Calculated properties

Within PBE0-D3(BJ)//ωB97X-D3(BJ), the gas-phase electron-impact dissociative ionization Rh(CO) + e⁻ → Rh⁺ + CO + 2e⁻ (remark: not checked against measurements; an atom's spin-orbit lowering may be too small) is found to have a thermochemical threshold at 0 K of 9.72 eV.
the gas-phase dissociative ionization e⁻ + Ru(PhEt)(dmbd) → Ru(PhEt)⁺ + dmbd + 2 e⁻ (PhEt: ethylbenzene, dmbd: 2,3-dimethylbutadiene) was studied in PBE0-D3(BJ)//ωB97X-D3(BJ) (remark: not checked against measurements), where its thermochemical threshold at 0 K equals 9.72 eV.
Within PBE0-D3(BJ)//ωB97X-D3(BJ), the gas-phase dissociative ionization e⁻ + Ga(SiMe3)Cl2 → Ga(SiMe3)Cl⁺ (rearranged) + Cl + 2 e⁻ (remark: not checked against measurements) is found to have a thermochemical threshold at 0 K of 9.75 eV.
Within PBE0-D3(BJ)//ωB97X-D3(BJ), the gas-phase dissociative electron attachment e⁻ + Ti(OEt)3 → Ti(OEt)2⁻ + OEt (remark: not checked against measurements; a structure keeps a stray imaginary mode) is found to have a thermochemical threshold at 0 K of 4.04 eV.
Within CCSD(T)//ωB97X-D3(BJ), the electron-induced dipolar dissociation of gaseous NiHCl into H⁻ and NiCl⁺ (remark: not checked against measurements) is found to have a thermochemical threshold at 0 K of 10.92 eV.
the gas-phase ion-pair formation e⁻ + Si(NMe2)(OMe)3 → Si(NMe2)(OMe)2⁺ + OCH3⁻ + e⁻ was studied in PBE0-D3(BJ)//ωB97X-D3(BJ) (remark: not checked against measurements), where its thermochemical threshold at 0 K equals 9.28 eV.
the gas-phase dissociative electron attachment e⁻ + Se(OH)2 → Se(OH)⁻ + OH was studied in ωB97M-V//ωB97X-D3(BJ) (remark: not checked against measurements), where its thermochemical threshold at 0 K equals 1.13 eV.
Within CCSD(T)//ωB97X-D3(BJ), SiFBr⁺ formation from gas-phase SiFClBr (e⁻ + SiFClBr → SiFBr⁺ + Cl + 2e⁻) (remark: not checked against measurements) is found to have a thermochemical threshold at 0 K of 12.59 eV.
electron-impact dissociative attachment of SnH2(OH)2 gas forming SnH(OH)2 and H⁻ was studied in r2SCAN-D4//ωB97X-D3(BJ) (remark: not checked against measurements), where its thermochemical threshold at 0 K equals 2.23 eV.
Within B2GP-PLYP-D3(BJ)//ωB97X-D3(BJ), the gas-phase dissociative ionization e⁻ + tBuNHNH2 → (CH3)2CNHNH2 + CH3⁺ + 2 e⁻ (parent molecule: tert-butylhydrazine) (remark: this method's mean absolute error is over its lab check's limit) is found to have a thermochemical threshold at 0 K of 13.11 eV.
Within B2GP-PLYP-D3(BJ)//ωB97X-D3(BJ), the gas-phase dissociative ionization e⁻ + HtBu-amd → tBu-amd⁺ (rearranged) + H + 2 e⁻ (parent molecule: N,N'-di-tert-butylacetamidine) (remark: this method's mean absolute error is over its lab check's limit) is found to have a thermochemical threshold at 0 K of 9.23 eV.
Within PBE0-D3(BJ)//ωB97X-D3(BJ), the electron-induced dipolar dissociation of gaseous MoCl2(NH2) into Cl⁻ and MoCl(NH2)⁺ (remark: not checked against measurements) is found to have a thermochemical threshold at 0 K of 8.33 eV.
Within ωB97M-V//ωB97X-D3(BJ), the gas-phase ion-pair formation e⁻ + Mo(tBu)Cl5 → MoCl5⁻ + tBu⁺ + e⁻ (remark: not checked against measurements; far from the other functionals; the neutral has a lower form) is found to have a thermochemical threshold at 0 K of 2.29 eV.
Within r2SCAN-D4//ωB97X-D3(BJ), electron-impact dissociative attachment of IrH(PF3) gas forming Ir(PF3) and H⁻ (remark: not checked against measurements; includes a large, rough spin-orbit shift) is found to have a thermochemical threshold at 0 K of 2.13 eV.
Within ωB97M-V//ωB97X-D3(BJ), the capture of a free electron by vapor-phase Ru(C4H6)(CO)3 with dissociation to Ru(C4H6)(CO)2⁻ + CO (ligand: butadiene) (remark: not checked against measurements) is found to have a thermochemical threshold at 0 K of 0.42 eV.
Within r2SCAN-D4//ωB97X-D3(BJ), the gas-phase dissociative electron attachment e⁻ + InMe2(NMe2) → InMe(NMe2) + CH3⁻ (remark: not checked against measurements) is found to have a thermochemical threshold at 0 K of 2.57 eV.
the gas-phase dissociative ionization e⁻ + 4-ClC6H4NH2 → C6H6N⁺ (SMILES Nc1cc[c]cc1) + Cl + 2 e⁻ (parent molecule: 4-chloroaniline) was studied in ωB97M-V//ωB97X-D3(BJ), where its thermochemical threshold at 0 K equals 11.79 eV.
Within ωB97M-V//ωB97X-D3(BJ), the gas-phase dissociative ionization e⁻ + IrCp(CO)(py) → Ir(CO)(py) + Cp⁺ + 2 e⁻ (py: pyridine) (remark: not checked against measurements) is found to have a thermochemical threshold at 0 K of 11.39 eV.
Within B2GP-PLYP-D3(BJ)//ωB97X-D3(BJ), the gas-phase ion-pair formation e⁻ + CH2=CMeCOOMe → CH3C(CH2)CO2⁻ + CH3⁺ + e⁻ (parent molecule: methyl methacrylate) (remark: not checked against measurements) is found to have a thermochemical threshold at 0 K of 10.04 eV.
Within ωB97M-V//ωB97X-D3(BJ), the capture of a free electron by vapor-phase Ru(CO)2(PH3) with dissociation to Ru(CO)2⁻ + PH3 (remark: not checked against measurements) is found to have a thermochemical threshold at 0 K of 0.16 eV.
Within PBE0-D3(BJ)//ωB97X-D3(BJ), the gas-phase dissociative ionization e⁻ + ZrCl4(OH2) → ZrCl4⁺ + H2O + 2 e⁻ (remark: not checked against measurements) is found to have a thermochemical threshold at 0 K of 11.70 eV.
the gas-phase dissociative ionization e⁻ + Bi(SiH3) → Bi⁺ + SiH3 + 2 e⁻ was studied in r2SCAN-D4//ωB97X-D3(BJ) (remark: not checked against measurements; an atom's spin-orbit lowering may be too small), where its thermochemical threshold at 0 K equals 9.42 eV.
the gas-phase dissociative electron attachment e⁻ + GeF(NH2)3 → Ge(NH2)3 + F⁻ was studied in r2SCAN-D4//ωB97X-D3(BJ) (remark: not checked against measurements), where its thermochemical threshold at 0 K equals 2.17 eV.
Within PBE0-D3(BJ)//ωB97X-D3(BJ), the electron-induced dipolar dissociation of gaseous ReO2Cl into Cl⁻ and ReO2⁺ (remark: not checked against measurements; a ground state's spin is unsure) is found to have a thermochemical threshold at 0 K of 10.45 eV.
Within ωB97M-V//ωB97X-D3(BJ), the gas-phase dissociative ionization e⁻ + NbI5 → NbI4⁺ + I + 2 e⁻ (remark: not checked against measurements) is found to have a thermochemical threshold at 0 K of 8.44 eV.
Within r2SCAN-D4//ωB97X-D3(BJ), the formation of the FeO⁺/OH⁻ ion pair in electron collisions with free FeO(OH) molecules (remark: not checked against measurements; a ground state's spin is unsure) is found to have a thermochemical threshold at 0 K of 10.88 eV.
the gas-phase dissociative ionization e⁻ + Ga(SiMe3)Cl2 → GaCl2⁺ + SiMe3 + 2 e⁻ was studied in PBE0-D3(BJ)//ωB97X-D3(BJ) (remark: not checked against measurements), where its thermochemical threshold at 0 K equals 11.23 eV.
Within r2SCAN-D4//ωB97X-D3(BJ), the gas-phase electron-impact dissociative ionization As(NH2) + e⁻ → As⁺ + NH2 + 2e⁻ (remark: not checked against measurements; a ground state's spin is unsure; an atom's spin-orbit lowering may be too small) is found to have a thermochemical threshold at 0 K of 12.57 eV.
the electron-induced dipolar dissociation of gaseous SnClI into Cl⁻ and SnI⁺ was studied in ωB97M-V//ωB97X-D3(BJ) (remark: not checked against measurements), where its thermochemical threshold at 0 K equals 7.25 eV.
Within ωB97M-V//ωB97X-D3(BJ), the gas-phase dissociative ionization e⁻ + AuMe(N2) → AuMe⁺ + N2 + 2 e⁻ (remark: not checked against measurements) is found to have a thermochemical threshold at 0 K of 9.80 eV.
the gas-phase dissociative ionization e⁻ + n-C6H14 → CH3CHCH2CH2CH2CH3⁺ + H + 2 e⁻ (parent molecule: hexane) was studied in B2GP-PLYP-D3(BJ)//ωB97X-D3(BJ) (remark: this method's mean absolute error is over its lab check's limit), where its thermochemical threshold at 0 K equals 11.06 eV.
Within r2SCAN-D4//ωB97X-D3(BJ), the gas-phase ion-pair formation e⁻ + AlH(OMe)2 → Al(OMe)2⁺ + H⁻ + e⁻ (remark: not checked against measurements) is found to have a thermochemical threshold at 0 K of 9.78 eV.